Simulation summary

Calculations on Mg diffusing interstitially in TiO$_2$ [P4$_2$/mnm] (rutile, 2+ charge state) with hybrid DFT (HSE06) yield a barrier to migration in the [0 0 1] direction of 0.37 eV.

Calculations on Zr substituting for Ge in ordered GeSe$_{0.75}$S$_{0.25}$ [P-1] (atomic position 2i: 0.24, 0.62, 0.62) with hybrid DFT (HSE06) (remark: further charges may be stable) yield a transition level ε(+/2+) measured from the VBM of 0.58 eV and a transition level ε(+/2+) measured down from the CBM of 0.89 eV.

With DFT (r2SCAN), we obtain for the (2 0 1) face of Sr$_3$BCNCl$_2$ [Pnma] (top layer SrCl (out of Sr$_2$CCl), then N, SrB, SrC (out of Sr$_2$CCl) and CCl) a γ$_{surf}$ of 0.6 J/m^2.

With hybrid DFT (HSE06), we obtain for the Ta vacancy in MgTa$_2$Ir$_3$Sb$_3$ [Cc] (crystallographic site 4a located at 0.0, 0.42, 0.01) (remark: further charges may be stable) a transition level ε(2−/−) measured from the VBM of 0.67 eV, a transition level ε(2−/−) measured down from the CBM of 0.85 eV, a transition level ε(3−/2−) measured from the VBM of 0.76 eV and a transition level ε(3−/2−) measured down from the CBM of 0.76 eV.

Calculations on the (1 0 0) face of LaPdIn$_5$ [P4/mmm] (top layer 3 In, then LaPdIn$_2$) with DFT (r2SCAN) yield a work function φ of 4.2 eV.

Calculations on the (100) surface of AgPdF6 [P-1] (ending in F over 2 F) with DFT (r2SCAN) yield a tensile surface stress τ averaged over in-plane directions of 0.5 N/m.

With DFT (r2SCAN), we obtain for Hf substituting for Al adjacent to C substituting for N in wurtzite AlN a metastable transition level ε(2+/3+) measured from the VBM of -0.69 eV.

Calculations on the (10-14) face of InGeTe$_2$ [R-3m] (top layer InGeTe$_2$, then InGeTe$_2$) with r2SCAN+rVV10 yield a work function φ of 4.5 eV.